First-principles data

crystal, symmetry, theory, result
C10H7Cl2NO, P-1, r2SCAN+rVV10, number of electrons in occupied 2p states per C atom 2.7; VBM-referenced center of mass of the occupied C 2p partial DOS -5.45 eV; number of electrons in occupied 1s states per H atom 0.7; VBM-referenced center of mass of the occupied H 1s partial DOS -5.92 eV; number of electrons in occupied 2p states per O atom 4.1; VBM-referenced center of mass of the occupied O 2p partial DOS -4.73 eV
SrMgAg2Zn2, P-3m1, r2SCAN, number of electrons in occupied 4d states per Ag atom 9.9; centre of gravity of the occupied Ag 4d states with respect to the Fermi energy -5.18 eV; number of electrons in occupied 3d states per Zn atom 10; centre of gravity of the occupied Zn 3d states with respect to the Fermi energy -7.46 eV
La2Pd4CuAs3, P-4m2, r2SCAN, number of electrons in occupied 3d states per Cu atom 9.8; centre of gravity of the occupied Cu 3d states with respect to the Fermi energy -2.63 eV; number of electrons in occupied 4s states per As atom 1.6; centre of gravity of the occupied As 4s states with respect to the Fermi energy -11.70 eV; number of electrons in occupied 4p states per As atom 3.7; centre of gravity of the occupied As 4p states with respect to the Fermi energy -3.76 eV
LaIrPdSi2, I-4m2, r2SCAN, number of electrons in occupied 4d states per Pd atom 9.2; centre of gravity of the occupied Pd 4d states with respect to the Fermi energy -4.22 eV; number of electrons in occupied 3p states per Si atom 2.8; centre of gravity of the occupied Si 3p states with respect to the Fermi energy -3.88 eV
CoCu14In, Amm2, r2SCAN, number of electrons in occupied 3d states per Co atom 7.9; centre of gravity of the occupied Co 3d states with respect to the Fermi energy -2.02 eV; number of electrons in occupied 3d states per Cu atom 9.8; centre of gravity of the occupied Cu 3d states with respect to the Fermi energy -2.99 eV; number of electrons in occupied 5s states per In atom 1.3; centre of gravity of the occupied In 5s states with respect to the Fermi energy -6.86 eV
Ca3YIn12, P4/mmm, r2SCAN, number of electrons in occupied 4d states per Y atom 2.3; centre of gravity of the occupied Y 4d states with respect to the Fermi energy -2.17 eV; number of electrons in occupied 5s states per In atom 1.3; centre of gravity of the occupied In 5s states with respect to the Fermi energy -5.22 eV; number of electrons in occupied 5p states per In atom 2.1; centre of gravity of the occupied In 5p states with respect to the Fermi energy -2.84 eV
PtSnTe4, P2/m, r2SCAN+rVV10, number of electrons in occupied 5d states per Pt atom 8.8; centre of gravity of the occupied Pt 5d states with respect to the Fermi energy -4.21 eV; number of electrons in occupied 5s states per Sn atom 1.5; centre of gravity of the occupied Sn 5s states with respect to the Fermi energy -7.79 eV; number of electrons in occupied 5p states per Sn atom 2.3; number of electrons in occupied 5s states per Te atom 1.9
C14H12CdN8S2, P-1, r2SCAN+rVV10, number of electrons in occupied 4d states per Cd atom 10; VBM-referenced center of mass of the occupied Cd 4d partial DOS -7.10 eV; number of electrons in occupied 2p states per C atom 2.6; VBM-referenced center of mass of the occupied C 2p partial DOS -5.21 eV; number of electrons in occupied 2p states per N atom 3.5; VBM-referenced center of mass of the occupied N 2p partial DOS -3.98 eV